DFT results

Q: What does PET-OMAD-S (machine-learned potential) give for W2SiGe3 (Amm2, #38) (remark: doubtful: the cell and its end members may not have kept one structure)?
A: The mixing energy relative to WSi2 and WGe2 in the Cmcm structure is 25.00 meV atom⁻¹.

Q: What does PET-OMAD-S (machine-learned potential) give for W2Si3Ge (Amm2, #38) (remark: doubtful: the cell and its end members may not have kept one structure)?
A: The mixing energy relative to WSi2 and WGe2 in the Cmcm structure is 23.03 meV atom⁻¹.